DFT results

When K2NaYCl6 (P21/c) is calculated with r²SCAN+rVV10, the atomic volume is 27.4 Å3/atom.
When C14H10Br2Cu2N4 (C2/c) is calculated with r²SCAN+rVV10, the atomic volume is 11.8 Å3/atom.